DFT results

HfZrO4 (P-4m2), Ta replacing Hf (Ta_Hf), 25% Ta-doped, under +1.2% (001) epitaxial strain by HSE06 → computed maximum gap around the Fermi energy 4.256 eV, computed electronic gap between occupied and empty levels 0.679 eV, total magnetic moment per cell 1 μ_B, maximum atom-resolved spin moment 0.359 μ_B
Ca2PbSnO6 (P21/c), (010) face, slab thickness = 5.8 Å by PBEsol → electron affinity 4.5 eV
Y4BiAs2Se (P2/m), neutral As-site vacancy (V_As) (site 2 of 2), 32-atom supercell, elemental reference states by HSE06 (remark: doubtful: it includes the strain energy of another functional's geometry) → E_f 4.3 eV
HfZrTaSe6 (R3), two-dimensional crystal, 2 ML by LDA → computed energy band gap 0.0 eV
LaZnGa3 (I4mm), Al substituting for Ga (5-fold site), 1 in 15 by HSE06 (remark: doubtful: it includes the strain energy of another functional's geometry) → energy of substitution 0.2 eV
hexagonal ZnSe, Ta replacing Zn (Ta_Zn), 4.17% Ta doping by DD-r2SCANH → total magnetic moment per cell 3 μ_B
Ge2SbS3 (P-1), neutral Ge vacancy (3-fold site), 36-atom cell, from the pure elements by r2SCAN+rVV10 → E_f 0.8 eV
Mg2SeI2 (R-3m) by rev-vdW-DF2 → CBM effective mass 0.42 m_0